First-principles data

## Mo2N (I41/amd), Si migration by the vacancy mechanism, on Mo's site, paired with a vacancy of Mo
r2SCAN results
remark: not checked against measurements; the host's order may not be its lowest; the perfect host can distort, which makes this less sure; may not be converged with the cell's size
solute-vacancy binding energy (positive if they attract): 0.06 eV